DFT results

ScPtGaAl (Cmc21) by GGA-PBEsol (remark: without LO-TO splitting) => top optical phonon 335 cm⁻¹
La2AgSi (P21/m, #11) by GGA-PBEsol (remark: without LO-TO splitting) => top optical phonon 239 cm⁻¹
Nb2MnSi2 (P4/mbm) by MACE-MPA-0 (machine-learned potential) (remark: not the ground state; without LO-TO splitting) => top optical phonon 413 cm⁻¹
Fe2GeO5 (Cmcm, #63) by GGA-PBEsol (remark: without LO-TO splitting) => top optical phonon 748 cm⁻¹
Ca3Ag3AsSb2 (P-62m, #189) by GGA-PBEsol (remark: without LO-TO splitting) => top optical phonon 225 cm⁻¹
Sr2Ag2PBi (P3m1, #156) by PET-OMAD-S (machine-learned potential) (remark: without LO-TO splitting) => top optical phonon 179 cm⁻¹
Na2ZnSiSe4 (I-4) by PET-MAD-S 1.6 (machine-learned potential) (remark: without LO-TO splitting) => top optical phonon 414 cm⁻¹
CoNi4Cu5 (C2/m, #12) by GGA-PBEsol (remark: without LO-TO splitting) => top optical phonon 284 cm⁻¹
La6NiSn2 (Fm-3m) by PET-OMat-S (machine-learned potential) (remark: without LO-TO splitting) => top optical phonon 169 cm⁻¹
CaLa2Pt2PdSn3 (Amm2, #38) by PET-OMat-S (machine-learned potential) (remark: without LO-TO splitting) => top optical phonon 180 cm⁻¹
Pt2Ni2Cu5Al (C2, #5) by SevenNet-l3i5 (machine-learned potential) (remark: without LO-TO splitting) => top optical phonon 307 cm⁻¹
HfPt3S8 (C2/m) by MACE-MPA-0+D3(BJ) (machine-learned potential) (remark: without LO-TO splitting) => top optical phonon 345 cm⁻¹
Hf3TiAs4 (P3m1) by PET-OMat-S (machine-learned potential) (remark: without LO-TO splitting) => top optical phonon 270 cm⁻¹
PtCu2Al (F-43m, #216) by GGA-PBEsol (remark: without LO-TO splitting) => top optical phonon 288 cm⁻¹
Hf2CrSi2 (P4/mbm) by GGA-PBEsol (remark: without LO-TO splitting) => top optical phonon 470 cm⁻¹
Pd5Au7 (C2/m, #12) by GGA-PBEsol (remark: without LO-TO splitting) => top optical phonon 188 cm⁻¹